Computed values

tetragonal BaTiO3 (P4mm), +2.4% biaxial strain in the (100) plane
functional: DFT-PBEsol
min. optical phonon freq. at Γ (imag. as negative): -218.6 cm-1

ScAl3O6 (P-3m1)
functional: DFT-PBE
min. optical phonon freq. at Γ (imag. as negative): 137.4 cm-1
relative permittivity ε_r (electronic contribution, averaged over directions): 3.682

Ge3Si (C2/m)
functional: DFT-r2SCAN
min. optical phonon freq. at Γ (imag. as negative): 92.34 cm-1

Al3GaN4 (Pm-3m), at 16 GPa
functional: revPBE
min. optical phonon freq. at Γ (imag. as negative): 236.3 cm-1

GaAlAs2 (P3m1)
functional: PET-OMAD-S (machine-learned potential)
min. optical phonon freq. at Γ (imag. as negative): 56.36 cm-1

Ba3ZrNbSnO9 (Amm2)
functional: MACE-MPA-0 (machine-learned potential)
min. optical phonon freq. at Γ (imag. as negative): 60.74 cm-1

MgSe (P63mc)
functional: MACE-MPA-0+D3(BJ) (machine-learned potential)
min. optical phonon freq. at Γ (imag. as negative): 41.46 cm-1

TaIr3 (Pm-3m), on the lattice of CrIr3
functional: DFT-PBEsol
min. optical phonon freq. at Γ (imag. as negative): 164.2 cm-1

hexagonal diamond Si
functional: LAK
min. optical phonon freq. at Γ (imag. as negative): 134.5 cm-1

1T-TiSe2 (P-3m1), +0.75% biaxial strain in the (0001) plane
functional: PBE+D3(BJ)
min. optical phonon freq. at Γ (imag. as negative): 140.3 cm-1

geikielite (MgTiO3), at 5 GPa
functional: PET-MAD-S 1.6 (machine-learned potential)
min. optical phonon freq. at Γ (imag. as negative): 236.7 cm-1

ScPb2TaO6 (Amm2), -1% biaxial strain in the (001) plane
functional: DFT-PBE
min. optical phonon freq. at Γ (imag. as negative): 48.47 cm-1